When the pre-reaction complex of the gas-phase ligand exchange Ta(CH3)Cl4 + Al(CH3)3 → Ta(CH3)2Cl3 + Al(CH3)2Cl (spin singlet) is calculated with ωB97X-D3(BJ), the Ta-Cl internuclear distance for the bond broken in going from reactants to products is 2.37 Å, the Mayer bond order (MBO) of the Ta–Cl bond cleaved during the reaction is 0.92, the Al-C internuclear distance for the bond broken in going from reactants to products is 1.97 Å, the Mayer bond order (MBO) of the Al–C bond cleaved during the reaction is 1.04, the r(Ta–C) for the bond made in the reaction is 4.04 Å and the Mayer bond order of the Ta–C bond formed in the reaction is 0.02.

When the (Ge_Al + N_i) complex in wurtzite AlN (charge -1, spin 1/2, about Cs symmetry, nucleus: Al with 4 N at 1.87 to 1.89 Å, 3.21 Å from the atom with the most spin, mean of 2 alike) is calculated with DFT-HSE06 (remark: this charge is never the stable one), the e²qQ/h of ²⁷Al is 1.72 MHz, the EFG asymmetry parameter η is 0.18, the Voronoi atomic spin population ρ is 0.010 electrons, the s-orbital spin population in the atom's PAW sphere is 0.001 electrons, the l = 1 component of the spin population in the atom's PAW sphere is 0.002 electrons and the d contribution to the site's PAW-sphere spin magnetisation is 0.002 electrons.

We ran PBEsol ΔSCF on r2SCAN+rVV10 geometries on an F atom (in a molecule with no bond to the surface; bonded to C; one of 8 alike) of intact adsorbed octafluorocyclobutane on bare amorphous InGaZnO4 (coverage 0.86 per nm²) (remark: its lab check passed, but had no case like this; one small patch, and a learned potential made the glass) and found that its F 1s core-level binding energy (CLBE, from the surface's pre-adsorption vacuum level, aligned to one measured peak) is 693.84 eV.

We ran r2SCAN+rVV10 on a single Ir adatom on monolayer WS2 under 3% of biaxial tension (remark: this method missed its lab check on metal adatoms) and found that its E_ads (vs. isolated atom, negative = bound) is -2.976 eV.

We ran DFT-HSE06 on an O vacancy near the interface of HfO2/SiO2 on Si(001) (model 2) (1.1 Å into the amorphous HfO2 from interface 3, the second interface of SiO2 with HfO2, at a site bonded to 2 Hf + 1 Si) (remark: one site in one model; one charge is only metastable; this method missed its lab check; includes rebonding) and found that its vertical (Franck–Condon) transition level from charge state +1 to 0, above EV of Si is 1.33 eV, its reorganisation energy released in charge state 0 after vertical charge transition from +1 is 1.65 eV and its mass-weighted displacement ΔQ between charge states +1 and 0 is 18.2 amu^½ Å.

We ran rev-vdW-DF2 on an ordered monolayer of the carboxylic acid C12H24O3 (R-COOH → RCOO* + ½ H2, R = 11-hydroxyundecyl) on adsorbate-free Ag(111) surface (surface density 3.97 molecules per nm², 2 in each cell) (remark: this kind of calculation missed its lab check) and found that its monolayer thickness d between the uppermost atoms of the uncoated substrate and of the molecules, neglecting H is 12.4 Å.

When the ligand redistribution Ru(CH3)F4(g) + Al(CH3)3(g) → Ru(CH3)2F3(g) + Al(CH3)2F(g) is calculated with ωB97X-D3(BJ), the Ru–C internuclear separation for the new bond in the first-listed product is 2.03 Å, the Mayer bond order (MBO) of the newly formed Ru–C bond in the first product is 1.06, the partial atomic charge (Hirshfeld) on Ru in product 1 is 0.81 e, the length of the newly formed Al–F bond in the second product is 1.67 Å, the Mayer bond index for the Al-F bond formed in the second product is 1.06 and the Hirshfeld charge on Al in the second product is 0.65 e.

When the reaction O-H* + FeCp2 → O-Fe(C5H5)* + CpH (first ligand exchange) on α-cristobalite SiO2(101) with 4.9 single Si-OH groups per nm² (cell cross-section 1.63 nm² parallel to the surface) is calculated with RPBE//r2SCAN+rVV10 (remark: not checked against measurements; the path was followed in a higher electronic state), the reaction energy excluding product desorption (separated reactants to adsorbed products) is 1.78 eV and the energy needed to release the adsorbed product into the gas phase is -0.06 eV.

We ran DFT-r2SCAN on Hf migration by the interstitial mechanism in cubic Y2O3 in Ia-3 (path: the lowest for long-range travel, charge +2) (remark: not checked against measurements) and found that its barrier height for migration is 2.13 eV, its migration volume ΔVm = ∂Em/∂P is 5.0 Å3, its rate of change of the diffusion barrier with equibiaxial tensile strain in the (001) plane, lowest value over orientations is -176 meV/%, its strain derivative of the migration barrier for biaxial strain in the (001) plane (tensile positive), maximum over orientations is 63 meV/%, its lower limit over orientations of the slope of hopping barrier versus tensile strain, uniaxial loading along [110] is -158 meV/% and its max. dE_m/dε over orientations (uniaxial stress ∥ [110], tensile ε > 0) is 105 meV/%.

We ran HSE06 ΔSCF on r2SCAN+rVV10 geometries on an N atom (in C6H4N3; bonded to 2 N, and to Hf of the surface) of reacted benzotriazole (split into C6H4N3 (on Hf) and H (on O)) on bare monoclinic HfO2(-111) (coverage 0.76 per nm²) (remark: not checked against measurements; other products may be lower) and found that its core-level N 1s binding-energy shift (relative to N bonded to 2 N in gaseous benzotriazole) is -0.94 eV.

We ran DFT-r2SCAN on W_Zr in ZrC in Fm-3m and found that its Bader charge on W is 1.80 e, its local magnetic moment on W is 0 μ_B, its relaxation volume ΔV_rel is -7.4 Å3 and its shortest tungsten-carbon distance is 2.24 Å.

We ran BEEF-vdW + harmonic transition-state theory on rescaled rev-vdW-DF2 geometries and vibrations on inward diffusion of H at the stepped Rh(211) surface (1.4 H atoms/nm², from its most stable site on the surface to that up to 2.15 Å deep, no tunneling) (remark: the same calculation in rev-vdW-DF2 missed its lab check) and found that its log10 k (k in s⁻¹) at 200 °C is 3.8, its log10 k (k in s⁻¹) at 300 °C is 5.4 and its log10 k (k in s⁻¹) at 400 °C is 6.5.